a-SiO$_{2}$ (4.1 OH/nm²), MoCl5 adsorbed on a full inhibitor layer of 1,3-dimethylimidazol-2-ylidene (bound by IMe + H* → C5H9N2*; 0.7 per nm²), supercell area of 1.45 nm² by transition-state theory on rev-vdW-DF2//r²SCAN+rVV10 (remark: not checked against measurements; one patch of a glass that a learned potential made; the slab has a lower form; with estimated vibrations) => Arrhenius activation energy of molecular desorption (400 °C) 1.88 eV, log10 of the rate constant of molecular desorption in s⁻¹ (250 °C) -0.4, log10 of the rate constant of molecular desorption in s⁻¹ (400 °C) 3.6, log10 of the rate constant of molecular desorption in s⁻¹ (550 °C) 6.2
bare Ru(0001) surface, RuO4 adsorbed on a full inhibitor layer of hexafluoroacetylacetone (enol) (bound by Hhfac → C5HO2F6* + ½ H2; 2.5 per nm²), less one molecule per cell,, supercell area of 1.57 nm² by transition-state theory on rev-vdW-DF2//r²SCAN+rVV10 (remark: not checked against measurements; with estimated vibrations) => Arrhenius activation energy of molecular desorption (250 °C) 3.98 eV, log10 of the rate constant of molecular desorption in s⁻¹ (150 °C) -29.7, log10 of the rate constant of molecular desorption in s⁻¹ (250 °C) -20.6, log10 of the rate constant of molecular desorption in s⁻¹ (350 °C) -14.5
bare W(110) surface, methoxo(methyl)bis(methylcyclopentadienyl)hafnium adsorbed on a full inhibitor layer of 3-hexyne (bound by hexyne → C6H9* + ½ H2; 3.4 per nm²), supercell area of 1.48 nm² by transition-state theory on optB88-vdW//r²SCAN+rVV10 (remark: not checked against measurements; with estimated vibrations) => Arrhenius activation energy of molecular desorption (250 °C) 0.81 eV, log10 of the rate constant of molecular desorption in s⁻¹ (150 °C) 9.1, log10 of the rate constant of molecular desorption in s⁻¹ (250 °C) 11.0, log10 of the rate constant of molecular desorption in s⁻¹ (350 °C) 12.2
a-HfO$_{2}$ (6.7 OH/nm²), (cyclopentadienyl)tris(dimethylamido)hafnium adsorbed on a full inhibitor layer of (dimethylamino)trimethylsilane (bound by SiMe3(NMe2) + H* → SiC3H9* + C2H7N; 2.5 per nm²), supercell area of 1.19 nm² by transition-state theory on r²SCAN+rVV10 (remark: not checked against measurements; one patch of a glass that a learned potential made; with estimated vibrations) => Arrhenius activation energy of molecular desorption (250 °C) 0.75 eV, log10 of the prefactor of molecular desorption in s⁻¹ (250 °C) 19.1, log10 of the rate constant of molecular desorption in s⁻¹ (150 °C) 10.2, log10 of the rate constant of molecular desorption in s⁻¹ (250 °C) 11.9, log10 of the rate constant of molecular desorption in s⁻¹ (350 °C) 13.1
bare Mo(110) surface, dicarbonyl(methylcyclopentadienyl)(nitrosyl)molybdenum adsorbed, supercell area of 1.12 nm² by transition-state theory on rev-vdW-DF2//r²SCAN+rVV10 (remark: this method missed its lab check on desorption; the adsorbed molecule has a nearly broken bond) => Arrhenius activation energy of molecular desorption (250 °C) 6.18 eV, log10 of the rate constant of molecular desorption in s⁻¹ (150 °C) -52.1, log10 of the rate constant of molecular desorption in s⁻¹ (250 °C) -38.0, log10 of the rate constant of molecular desorption in s⁻¹ (350 °C) -28.5, log10 of the rate constant of molecular desorption in s⁻¹ (450 °C) -21.6
amorphous Si3N4 with 4.3 NH2 and 4.3 NH per nm², Mo(CO)6 adsorbed on a full inhibitor layer of butyltrihydroxysilane (bound by Si(nBu)(OH)3 + NH2* → SiC4H11O3* + NH3; 3.4 per nm²), less one molecule per cell,, 1.16 nm² cell by transition-state theory on r²SCAN+rVV10 (remark: not checked against measurements; one patch of a glass that a learned potential made; the reference layer relaxed to a lower form; the slab has a lower form; with estimated vibrations) => Arrhenius activation energy of molecular desorption (250 °C) 0.71 eV, log10 of the prefactor of molecular desorption in s⁻¹ (250 °C) 16.4, log10 of the rate constant of molecular desorption in s⁻¹ (150 °C) 8.0, log10 of the rate constant of molecular desorption in s⁻¹ (250 °C) 9.6, log10 of the rate constant of molecular desorption in s⁻¹ (350 °C) 10.7
a-Al$_{2}$O$_{3}$ (7.2 OH/nm²), (ethylcyclopentadienyl)(pyrrolyl)ruthenium adsorbed, supercell area of 1.11 nm² by transition-state theory on rev-vdW-DF2//r²SCAN+rVV10 (remark: not checked against measurements; one patch of a glass that a learned potential made; the slab has a lower form) => Arrhenius activation energy of molecular desorption (250 °C) 1.71 eV, log10 of the rate constant of molecular desorption in s⁻¹ (150 °C) -1.4, log10 of the rate constant of molecular desorption in s⁻¹ (250 °C) 2.6, log10 of the rate constant of molecular desorption in s⁻¹ (350 °C) 5.2, log10 of the rate constant of molecular desorption in s⁻¹ (450 °C) 7.1
bare Cu(111), (cyclopentadienyl)tris(dimethylamido)hafnium adsorbed on a full inhibitor layer of butanethiol (bound by BuSH → C4H9S* + ½ H2; 6.1 per nm²), less one molecule per cell,, 1.48 nm² cell by transition-state theory on optB88-vdW//r²SCAN+rVV10 (remark: not checked against measurements; with estimated vibrations) => Arrhenius activation energy of molecular desorption (250 °C) 0.89 eV, log10 of the rate constant of molecular desorption in s⁻¹ (150 °C) 8.4, log10 of the rate constant of molecular desorption in s⁻¹ (250 °C) 10.5, log10 of the rate constant of molecular desorption in s⁻¹ (350 °C) 11.9